[DFT-r2SCAN] ordered W0.25Mo0.75 (Fm-3m): plasma frequency = 7.37 eV, rms Fermi velocity = 8.06 ×10⁵ m/s, resistivity times mean free path = 7.77 ×10⁻¹⁶ Ω m²
[r2SCAN+rVV10] BaSnSe2F (P4/nmm): plasma frequency = 2.73 eV, rms Fermi velocity = 4.92 ×10⁵ m/s, resistivity times mean free path = 33.8 ×10⁻¹⁶ Ω m², lowest plasma frequency = 0.09 eV, highest plasma frequency = 3.34 eV, resistivity times mean free path along best axis = 22.5 ×10⁻¹⁶ Ω m²
[DFT-r2SCAN] Co2PdSe4 (C2/m): plasma frequency = 3.26 eV, rms Fermi velocity = 3.74 ×10⁵ m/s, resistivity times mean free path = 18.9 ×10⁻¹⁶ Ω m², lowest plasma frequency = 2.28 eV, highest plasma frequency = 3.78 eV, resistivity times mean free path along best axis = 15.0 ×10⁻¹⁶ Ω m²
[DFT-r2SCAN] Ti4FeNi (F-43m): plasma frequency = 1.25 eV, rms Fermi velocity = 1.33 ×10⁵ m/s, resistivity times mean free path = 45.2 ×10⁻¹⁶ Ω m², spin polarisation of current = -18 %
[DFT-r2SCAN] TiCoZn2 (Pmmn): plasma frequency = 2.66 eV, rms Fermi velocity = 2.92 ×10⁵ m/s, resistivity times mean free path = 23.1 ×10⁻¹⁶ Ω m², lowest plasma frequency = 1.36 eV, highest plasma frequency = 3.32 eV, resistivity times mean free path along best axis = 15.7 ×10⁻¹⁶ Ω m²
[DFT-r2SCAN] NbMnFeSn (F-43m): plasma frequency = 2.47 eV, rms Fermi velocity = 3.18 ×10⁵ m/s, resistivity times mean free path = 26.5 ×10⁻¹⁶ Ω m²
[r2SCAN+rVV10] PdGeTe4 (Cmc2_1): plasma frequency = 1.51 eV, rms Fermi velocity = 2.68 ×10⁵ m/s, resistivity times mean free path = 67.6 ×10⁻¹⁶ Ω m², lowest plasma frequency = 1.33 eV, highest plasma frequency = 1.78 eV, resistivity times mean free path along best axis = 55.8 ×10⁻¹⁶ Ω m²
[DFT-r2SCAN] CaIrP (Pmc21): plasma frequency = 3.04 eV, rms Fermi velocity = 3.83 ×10⁵ m/s, resistivity times mean free path = 21.6 ×10⁻¹⁶ Ω m², lowest plasma frequency = 1.80 eV, highest plasma frequency = 3.87 eV, resistivity times mean free path along best axis = 14.9 ×10⁻¹⁶ Ω m²
[DFT-r2SCAN] Zr4AuN2 (Cmcm): plasma frequency = 3.06 eV, rms Fermi velocity = 3.78 ×10⁵ m/s, resistivity times mean free path = 21.0 ×10⁻¹⁶ Ω m², lowest plasma frequency = 2.52 eV, highest plasma frequency = 3.73 eV, resistivity times mean free path along best axis = 14.9 ×10⁻¹⁶ Ω m²
[DFT-r2SCAN] BaAg2Zn4 (I4/mmm): plasma frequency = 4.68 eV, rms Fermi velocity = 7.57 ×10⁵ m/s, resistivity times mean free path = 17.7 ×10⁻¹⁶ Ω m², lowest plasma frequency = 4.58 eV, highest plasma frequency = 4.88 eV, resistivity times mean free path along best axis = 15.9 ×10⁻¹⁶ Ω m²
[DFT-r2SCAN] CaNiSn (Pnma): plasma frequency = 3.69 eV, rms Fermi velocity = 4.47 ×10⁵ m/s, resistivity times mean free path = 17.4 ×10⁻¹⁶ Ω m², lowest plasma frequency = 3.13 eV, highest plasma frequency = 4.17 eV, resistivity times mean free path along best axis = 14.3 ×10⁻¹⁶ Ω m²
[DFT-r2SCAN] Ba2MgAu3Al4 (P-4m2): plasma frequency = 3.97 eV, rms Fermi velocity = 4.98 ×10⁵ m/s, resistivity times mean free path = 16.3 ×10⁻¹⁶ Ω m², lowest plasma frequency = 2.90 eV, highest plasma frequency = 4.41 eV, resistivity times mean free path along best axis = 12.9 ×10⁻¹⁶ Ω m²
[r2SCAN+rVV10] Pd2VSe6 (C2/m): plasma frequency = 2.59 eV, rms Fermi velocity = 3.74 ×10⁵ m/s, resistivity times mean free path = 31.3 ×10⁻¹⁶ Ω m², lowest plasma frequency = 2.10 eV, highest plasma frequency = 2.88 eV, resistivity times mean free path along best axis = 26.3 ×10⁻¹⁶ Ω m²
[r2SCAN+rVV10] PdSn6Bi2 (P-62m): plasma frequency = 4.68 eV, rms Fermi velocity = 7.46 ×10⁵ m/s, resistivity times mean free path = 18.0 ×10⁻¹⁶ Ω m², lowest plasma frequency = 4.59 eV, highest plasma frequency = 4.87 eV, resistivity times mean free path along best axis = 15.9 ×10⁻¹⁶ Ω m²
[DFT-r2SCAN] Y2TaIr4Ga3 (P-4m2): plasma frequency = 3.05 eV, rms Fermi velocity = 3.48 ×10⁵ m/s, resistivity times mean free path = 18.9 ×10⁻¹⁶ Ω m², lowest plasma frequency = 2.46 eV, highest plasma frequency = 3.30 eV, resistivity times mean free path along best axis = 15.9 ×10⁻¹⁶ Ω m²
[DFT-r2SCAN] La2RuIr3 (P6_3/mmc): plasma frequency = 3.28 eV, rms Fermi velocity = 3.87 ×10⁵ m/s, resistivity times mean free path = 18.2 ×10⁻¹⁶ Ω m², lowest plasma frequency = 2.42 eV, highest plasma frequency = 4.54 eV, resistivity times mean free path along best axis = 9.82 ×10⁻¹⁶ Ω m²